Calculated properties

| Compound | Symmetry | Case | Theory | Remark | Result |
|---|---|---|---|---|---|
| Na6O2BrCl | Fm-3m | Se dopant on a Br site (Se(Br)), sublattice concentration 1/4 | r2SCAN | - | substitution energy 2.13 eV |
| K4AgAuP2 | C2/m | - | AM05 | - | electron effective mass m* 0.29 mₑ |
| HfTiS4 | P3m1 | V substituting for Ti, 1 in 4 | vdW-DF-cx | - | total spin magnetic moment of the cell 1 Bohr magnetons; largest on-site spin moment 0.945 Bohr magnetons |
| In4AlP3Sb2 | R3m | - | PET-MAD-S 1.6+D3(BJ) (machine-learned potential) | - | elastic constant C44 22.79 GPa |
| 1T-rhodium ditelluride | - | (10-10) facet, d_slab = 13.5 Å | PBE | doubtful: it includes the strain energy of another functional's geometry | surface energy per unit area 0.66 J m⁻² |
| RuCo6 | C2/m | (100) facet, d_slab = 3.9 Å | RPBE | - | electronic density of states near the Fermi level (within about 0.2 eV) 1.571 states/eV per atom; spin polarization near the Fermi level -44.47 %; largest on-site spin moment 1.796 Bohr magnetons |
| InGa3Te2Se2 | P3m1 | Sn dopant on an In site (Sn(In)), 25% Sn substitution | PBE+D3(BJ) | doubtful: the moment doesn't fit the electron count, so bands are partly filled on this k-mesh | calculated E_LUMO − E_HOMO 0.000 eV |
| AlSe | C2/m | sheet, 2 layers | optB88-vdW | - | electron affinity 3.48 eV |
| ZnGaPS | R3m | (11-20) facet, d_slab = 3.8 Å | PBEsol | - | average nearest-neighbor distance 2.263 Å; separation of the film's two opposite outermost atomic planes 2.440 Å; separation of the closest pair of atoms 2.260 Å |
| yttrium niobate (YNbO4) | P21 | - | PBE | - | electron effective mass m* 1.97 mₑ |
| 2H-silicon carbide | - | (10-10) facet, 8.0 Å thick hydrogen-passivated film | HSEsol | - | electron affinity 1.73 eV |
| CoPt | - | (11-20)-cut slab, thickness ≈ 8 Å, indexed as {110} in the underlying cubic cell, Ni substituted for the outermost Co | LDA | - | average nearest-neighbor distance 2.506 Å; vertical distance between the top and bottom atoms 6.547 Å; dNN between a substituted site and the rest of the film 2.426 Å |
| HfGeSi2O8 | C2 | - | PBEsol | - | lattice constant a 6.470 Å; b-axis length 10.65 Å; c lattice constant 4.575 Å |
| tungsten mononitride (WN) | P63/mmc | - | r2SCAN | - | electronic density of states near the Fermi level (within about 0.4 eV) 0.311 states/eV per atom |
| MgCd2Se3 | P3m1 | - | PBE | - | lattice constant a 4.344 Å; c lattice constant 21.18 Å |
| ordered Ta0.5Nb0.5C | P-6m2 | (11-20) facet, d_slab = 6.1 Å | PBEsol | - | electronic density of states near the Fermi level (within about 0.2 eV) 0.447 states/eV per atom |
| AuSbS2 | P4mm | - | PBE+D3(BJ) | - | electronic density of states near the Fermi level (within about 0.2 eV) 0.230 states/eV per atom; mean magnitude of the group velocity on the Fermi surface 10.47 10⁵ m/s |
| MnCu5 | P2/m | (001) facet, d_slab = 6.3 Å | PBE | - | average nearest-neighbor distance 2.576 Å; separation of the film's two opposite outermost atomic planes 4.231 Å; separation of the closest pair of atoms 2.568 Å |
| W2SSe3 | P2/m | sheet, 2 layers | PBE+D3(BJ) | - | energy of cleavage 0.58 J m⁻² |
| Ge4Si3C | R3m | neutral Si-on-C antisite defect (Si(C)), supercell of 32 atoms | r2SCAN | - | average nearest-neighbor outward relaxation at the defect site 0.264 Å; largest host-atom relaxation distance 0.282 Å |
| TiNiCu | I4mm | - | PBE | - | lattice constant a 3.135 Å; c lattice constant 7.932 Å |
| KGa3 | Fm-3m | - | MACE-MPA-0 (machine-learned potential) | - | formation enthalpy 0.11 eV atom⁻¹ |
| Na2MnCl4 | Pbam | (010) facet, d_slab = 12.0 Å | PBE | - | electron affinity 3.61 eV |
| ordered Sb2Se0.5Te2.5 | C2/m | two-dimensional structure, N = 2 layers | r2SCAN | - | ionization energy 4.86 eV |